Compound; Case; Functional; Remark; Result
SiO2 (amorphous, dried, strained and exposed Si, free OH: 1.4/nm²); "O atom (in C3H9HfO3; bonded to C and Hf, and to Si of the surface) of reacted Hf(OMe)4 (split into C3H9HfO3 (on O and Si) and CH3O (on Si)), coverage 0.69 per nm²"; HSE06 ΔSCF on r2SCAN+rVV10 geometries; "its lab check passed, but had no case like this; one small patch, and a learned potential made the glass; the surface is metastable, as it has a lower form; other products may be lower"; "E_B(O 1s) (adsorbate-free surface E_vac = 0, calibrated to one experimental line) 539.11 eV; O 1s binding energy shift relative to the substrate peak 0.95 eV"
hydroxylated α-Al2O3(0001), with 15.3 bridging OH per nm²; "surface O atom (bonded to H and 2 Al, and to Ga of the adsorbate; donating 2 H bonds to O; level with the adsorbate-free surface's top heavy atom) beside intact adsorbed GaMe, coverage 0.73 per nm²"; PBEsol ΔSCF on r2SCAN+rVV10 geometries; its lab check passed, but had no case like this; "E_B(O 1s) (adsorbate-free surface E_vac = 0, calibrated to one experimental line) 535.75 eV; O 1s binding energy shift relative to the substrate peak 1.41 eV"
clean monoclinic HfO2(-111) surface; "surface O atom (bonded to 2 Hf, and to Zr of the adsorbate; level with the adsorbate-free surface's top heavy atom) beside intact adsorbed ZrCl4, coverage 0.76 per nm²"; r2SCAN ΔSCF on r2SCAN+rVV10 geometries; "its lab check passed, but had no case like this; partly dissociated, with a bond stretched by over 18%"; "E_B(O 1s) (adsorbate-free surface E_vac = 0, calibrated to one experimental line) 535.64 eV; O 1s binding energy shift relative to the substrate peak 0.15 eV; initial-state O 1s chemical shift referenced to the substrate signal 0.18 eV; O 1s final-state shift vs. the substrate line -0.03 eV"
(2×2)-O/Ru(0001) (0.25 ML, hcp hollow); "O atom (bonded to H and C, and to Ru of the surface; donating an H bond to O) of intact adsorbed BuOH, coverage 0.99 per nm²"; r2SCAN ΔSCF on r2SCAN+rVV10 geometries; its lab check passed, but had no case like this; E_B(O 1s) (E_F = 0, calibrated to one experimental line) 532.87 eV